Task: estimate the r2SCAN+rVV10 result for Ag4Sn2Te5 (R-3m).
Answer: product of resistivity and electron mean free path along the least favourable axis 71.3 ×10⁻¹⁶ Ω m²

Task: estimate the r²SCAN result for BaAgInGe2 (I-4m2).
Answer: product of resistivity and electron mean free path along the least favourable axis 40.7 ×10⁻¹⁶ Ω m²

Task: estimate the r²SCAN result for MnPt7Sb2 (I4/mmm).
Answer: product of resistivity and electron mean free path along the least favourable axis 17.0 ×10⁻¹⁶ Ω m²

Task: estimate the r²SCAN result for Zr3MoAl8 (R3m).
Answer: product of resistivity and electron mean free path along the least favourable axis 26.5 ×10⁻¹⁶ Ω m²

Task: estimate the r²SCAN result for ZrTiAl (Cmcm).
Answer: product of resistivity and electron mean free path along the least favourable axis 39.4 ×10⁻¹⁶ Ω m²

Task: estimate the r²SCAN result for HfVGa (Imma).
Answer: product of resistivity and electron mean free path along the least favourable axis 42.2 ×10⁻¹⁶ Ω m² and current spin polarisation P 6 %

Q: What does r²SCAN give for ScHfZnIn (P4mm)?
A: The product of resistivity and electron mean free path along the least favourable axis is 38.5 ×10⁻¹⁶ Ω m² and the current spin polarisation P is -27 %.

Q: What does r²SCAN give for LaPd9Au3 (C2/m)?
A: The product of resistivity and electron mean free path along the least favourable axis is 19.6 ×10⁻¹⁶ Ω m².